Computed values

We ran r²SCAN+D3(BJ) on a hafnium-on-yttrium substitution (Hf_Y) in KYSiS4 in #4 (on 1 of 4 sublattice sites) and found that its net spin moment of the cell is 1 μB and its largest spin moment on one atom is 0.477 μB.

When AgPb2ClBr4 in #12 is calculated with PBEsol+D3(BJ) (remark: doubtful: it includes the strain energy of another functional's geometry), the formation energy is -1.0 eV/atom.